{"formula": "Ni3Ti-type TiPt3", "xc": "optB88-vdW", "density of states within about 0.4 eV of the Fermi energy [states/eV per atom]": 0.566}
{"formula": "CuAs2Se", "sg": "P3m1, #156", "xc": "DFT-LDA", "density of states within about 0.4 eV of the Fermi energy [states/eV per atom]": 0.498}
{"formula": "Pd3Cu5", "sg": "Cmmm", "case": "neutral Cu vacancy (site 2 of 3), 32-atom cell", "xc": "GGA-PBEsol", "density of states within about 0.4 eV of the Fermi energy [states/eV per atom]": 0.604}
{"formula": "La2Pt4InSi3", "sg": "C222, #21", "xc": "GGA-PBEsol", "density of states within about 0.4 eV of the Fermi energy [states/eV per atom]": 0.535}
{"formula": "A15 trivanadium silicide", "sg": "Pm-3n, #223", "case": "Ni_V defect, 1 in 24", "xc": "r²SCAN", "density of states within about 0.4 eV of the Fermi energy [states/eV per atom]": 1.005}
{"formula": "Ag5Al7", "sg": "P2/m, #10", "case": "Ag_Al^{0} defect (next to 2 Ag and 10 Al), 24-atom cell", "xc": "r²SCAN", "density of states within about 0.4 eV of the Fermi energy [states/eV per atom]": 0.311}
{"formula": "La2PdAs2", "sg": "P63/mmc", "case": "neutral La interstitial, 30-atom cell", "xc": "r2SCAN+SOC", "density of states within about 0.4 eV of the Fermi energy [states/eV per atom]": 0.280}
{"formula": "TaNb2WCo8", "sg": "P3m1, #156", "xc": "BEEF-vdW", "density of states within about 0.4 eV of the Fermi energy [states/eV per atom]": 1.515}
{"formula": "Zr7Te", "sg": "Fm-3m, #225", "xc": "GGA-PBEsol", "density of states within about 0.4 eV of the Fermi energy [states/eV per atom]": 1.155}
{"formula": "ScGeSe", "sg": "P4/nmm", "xc": "r²SCAN", "density of states within about 0.4 eV of the Fermi energy [states/eV per atom]": 0.351}
{"formula": "Co3Ga4", "sg": "R-3m, #166", "case": "Ru_Co defect (11-fold site), 1 in 12", "xc": "OFR2", "density of states within about 0.4 eV of the Fermi energy [states/eV per atom]": 0.705}
{"formula": "dimagnesium carbide (Mg2C)", "sg": "P-3m1, #164", "xc": "rev-vdW-DF2", "density of states within about 0.4 eV of the Fermi energy [states/eV per atom]": 0.315}
{"formula": "D03 Fe3Ga", "case": "Hg_Ga defect, 12.5% Hg", "xc": "GGA-PBEsol", "remark": "doubtful: the average over energy may be far from the value at the Fermi level itself, and can even change the other way", "density of states within about 0.4 eV of the Fermi energy [states/eV per atom]": 0.992, "degree of spin polarisation around EF [%]": -29.05}
{"formula": "ζ′-Au5Sn", "xc": "GGA-PBEsol", "density of states within about 0.4 eV of the Fermi energy [states/eV per atom]": 0.281}
{"formula": "MgNiSi", "sg": "P4/nmm", "case": "neutral Si-on-Mg antisite, 48-atom cell", "xc": "optB86b-vdW", "density of states within about 0.4 eV of the Fermi energy [states/eV per atom]": 0.491}
{"formula": "WCr2PtN", "sg": "P4/mmm, #123", "xc": "GGA-PBEsol", "density of states within about 0.4 eV of the Fermi energy [states/eV per atom]": 0.941, "largest local spin magnetic moment μ_spin [μ_B]": 0.957}
{"formula": "Nb5CrCN5", "sg": "Pm, #6", "xc": "rMS-RPBEl", "remark": "not the ground state", "density of states within about 0.4 eV of the Fermi energy [states/eV per atom]": 0.380, "degree of spin polarisation around EF [%]": 5.88, "largest local spin magnetic moment μ_spin [μ_B]": 2.916}
{"formula": "Nb2W5C7", "sg": "P-6m2", "case": "B substituting for C (site 2 of 4), 4.76% B", "xc": "EV93", "density of states within about 0.4 eV of the Fermi energy [states/eV per atom]": 0.407}
{"formula": "Pd5SnSe", "sg": "P4/mmm, #123", "case": "v_Pd^{0} defect (12-fold site), 28-atom cell", "xc": "HSE", "density of states within about 0.4 eV of the Fermi energy [states/eV per atom]": 0.468}
{"formula": "MgPd4In3", "sg": "I4/mmm, #139", "xc": "optB88-vdW", "density of states within about 0.4 eV of the Fermi energy [states/eV per atom]": 0.343}
{"formula": "Zr3SnTe8", "sg": "P6_3mc, #186", "case": "Sn_i^{0} defect, 24-atom cell", "xc": "GGA-PBEsol", "density of states within about 0.4 eV of the Fermi energy [states/eV per atom]": 0.412}
{"formula": "Ti4MoC5", "sg": "R-3m, #166", "case": "Sc_Ti defect (site 1 of 2), 1 in 16", "xc": "GGA-PBEsol", "density of states within about 0.4 eV of the Fermi energy [states/eV per atom]": 0.254}
{"formula": "Hf3Sn2Se5Te5", "sg": "P1, #1", "xc": "r2SCAN+D3(BJ)-ATM", "density of states within about 0.4 eV of the Fermi energy [states/eV per atom]": 0.165}
{"formula": "RuSn3Pb5", "sg": "Amm2", "xc": "HISS", "density of states within about 0.4 eV of the Fermi energy [states/eV per atom]": 0.444}
{"formula": "Hf5NbN6", "sg": "R32, #155", "xc": "rev-vdW-DF2", "density of states within about 0.4 eV of the Fermi energy [states/eV per atom]": 0.284}
{"formula": "Ba2Cu6P3", "sg": "P-62m, #189", "xc": "HSE", "density of states within about 0.4 eV of the Fermi energy [states/eV per atom]": 0.134}
{"formula": "Au12Cu3Zn", "sg": "P4/mmm", "case": "In substituting for Au (site 3 of 5), 4.17% In", "xc": "r2SCAN+SOC", "remark": "doubtful", "density of states within about 0.4 eV of the Fermi energy [states/eV per atom]": 0.288}
{"formula": "Ta5Rh", "sg": "P4/mmm, #123", "case": "Mn_Ta defect (site 2 of 3), 1 in 20", "xc": "TM", "density of states within about 0.4 eV of the Fermi energy [states/eV per atom]": 0.874, "degree of spin polarisation around EF [%]": 6.44, "net μ_spin per cell [μ_B]": 3.617, "largest local spin magnetic moment μ_spin [μ_B]": 3.374}
{"formula": "Cr2Rh", "sg": "Fd-3m", "case": "Ni substituting for Cr, 1 in 16", "xc": "r2SCAN+rVV10", "density of states within about 0.4 eV of the Fermi energy [states/eV per atom]": 0.851}
{"formula": "RuNi7", "sg": "Fm-3m", "case": "Cu substituting for Ru, 1 in 4", "xc": "GGA-PBEsol", "density of states within about 0.4 eV of the Fermi energy [states/eV per atom]": 1.545, "degree of spin polarisation around EF [%]": -35.21, "net μ_spin per cell [μ_B]": 15.78, "largest local spin magnetic moment μ_spin [μ_B]": 0.778}
{"formula": "Mo2WPt6Ni3", "sg": "Cmmm, #65", "xc": "r²SCAN", "density of states within about 0.4 eV of the Fermi energy [states/eV per atom]": 1.084}
{"formula": "In9Sn2Bi", "sg": "P4/mmm, #123", "xc": "r2SCAN+D3(BJ)-ATM", "density of states within about 0.4 eV of the Fermi energy [states/eV per atom]": 0.479}